MgAu<sub>6</sub>Zn<sub>5</sub> (C2/m), neutral interstitial C atom, 24-atom cell
functional: DFT (PBEsol)
N(E) within ~0.4 eV of E<sub>F</sub>: 0.269 states/eV per atom

LaNiAgSi<sub>2</sub> (P4/nmm), neutral La vacancy, 30-atom cell
functional: hybrid DFT (HSE06)
N(E) within ~0.4 eV of E<sub>F</sub>: 0.335 states/eV per atom

Fe<sub>4</sub>RhNi<sub>3</sub> (Pmma)
functional: DFT (PBEsol)
N(E) within ~0.4 eV of E<sub>F</sub>: 1.142 states/eV per atom
degree of spin polarisation around E<sub>F</sub>: -8.52 %
maximum spin magnetic moment on a single atom: 2.585 Bohr magnetons

schreibersite (Fe<sub>2</sub>NiP)
functional: DFT-LDA
N(E) within ~0.4 eV of E<sub>F</sub>: 0.846 states/eV per atom
degree of spin polarisation around E<sub>F</sub>: -28.07 %
maximum spin magnetic moment on a single atom: 2.252 Bohr magnetons

Pb<sub>2</sub>TiNbO<sub>6</sub> (P4/mmm), Hf-on-Ti substitution, 1 in 4
functional: DFT (PBEsol)
N(E) within ~0.4 eV of E<sub>F</sub>: 0.293 states/eV per atom

Ta (Fd-3m)
functional: r2SCAN+SOC
N(E) within ~0.4 eV of E<sub>F</sub>: 1.087 states/eV per atom

ZrInTe (P4/nmm), P-on-Te substitution, 1 in 8
functional: hybrid DFT (HSE06)
N(E) within ~0.4 eV of E<sub>F</sub>: 0.389 states/eV per atom

Ag<sub>3</sub>CuIn<sub>8</sub> (P422), neutral Ag vacancy (site 3 of 3), 24-atom cell
functional: DFT (r2SCAN)
N(E) within ~0.4 eV of E<sub>F</sub>: 0.388 states/eV per atom

Zr4RhCo (I422), Sc substituting for Zr, 1 in 16
functional: hybrid DFT (HSE06)
N(E) within ~0.4 eV of E<sub>F</sub>: 0.792 states/eV per atom

Ti3Nb2W2N7 (P3m1), Pb substituting for W (site 2 of 2), 12.5% Pb
functional: DFT (r2SCAN)
N(E) within ~0.4 eV of E<sub>F</sub>: 0.381 states/eV per atom

Hf<sub>4</sub>Ti<sub>4</sub>C<sub>5</sub> (R3m), Mo-on-Ti substitution (3-fold site), 25% Mo
functional: mBEEF
N(E) within ~0.4 eV of E<sub>F</sub>: 0.333 states/eV per atom

CaLaAgSi<sub>3</sub> (Fmmm), As-on-Si substitution (site 1 of 2), 1 in 12
functional: r2SCAN+SOC
N(E) within ~0.4 eV of E<sub>F</sub>: 0.359 states/eV per atom

MnFe<sub>2</sub>Ni (P-6m2)
functional: DFT (r2SCAN)
N(E) within ~0.4 eV of E<sub>F</sub>: 0.979 states/eV per atom
degree of spin polarisation around E<sub>F</sub>: -65.71 %
maximum spin magnetic moment on a single atom: 3.523 Bohr magnetons

Y<sub>3</sub>RhSi<sub>3</sub> (P-1), Bi-on-Si substitution (next to 1 Rh, 1 Si and 7 Y), 1 in 12
functional: optB88-vdW
N(E) within ~0.4 eV of E<sub>F</sub>: 0.572 states/eV per atom

Sr<sub>2</sub>Mg<sub>4</sub>SnGe<sub>3</sub> (C222), Ca-on-Sr substitution, 1 in 6
functional: DFT (PBEsol)
remark: doubtful
N(E) within ~0.4 eV of E<sub>F</sub>: 0.184 states/eV per atom

ZrNi<sub>2</sub>Si<sub>2</sub> (I4/mmm), Ir-on-Si substitution, 1 in 10
functional: vdW-DF-C09
N(E) within ~0.4 eV of E<sub>F</sub>: 0.626 states/eV per atom